First-principles data

r2SCAN molecular dynamics gives the recoil ejection of Cl from the surface of (111)-oriented Si slab terminated with one H per top atom and then given 2.6 Cl-for-H substitutions per nm² (kick along the outward normal to the Cl atom, which has 1 Cl-Si bond to the surface and is outermost, 1.15 nm² cell at 0 K, one trajectory after a recoil of 4.929 eV) an outward z-displacement of Cl at time 10.27 fs of 0.51 Å, an outward z-displacement of Cl at time 22.81 fs of 1.04 Å, an outward z-displacement of Cl at time 38.21 fs of 1.55 Å, an outward z-displacement of Cl at time 55.81 fs of 2.01 Å and an outward z-displacement of Cl at time 80.01 fs of 2.51 Å.
unimolecular rate theory on PBE0-D3(BJ) gives gaseous AlH2Cl (10 Pa in 100 Pa of N2) (remark: the same calculation in ωB97M-V missed its lab check on main-group rates) a log10 of the total rate of unimolecular breakdown in one step, in s⁻¹, at 100 °C of -27.6, a log10 of the total rate of unimolecular breakdown in one step, in s⁻¹, at 200 °C of -19.4, a log10 of the total rate of unimolecular breakdown in one step, in s⁻¹, at 300 °C of -14.1 and a log10 of the total rate of unimolecular breakdown in one step, in s⁻¹, at 400 °C of -10.4.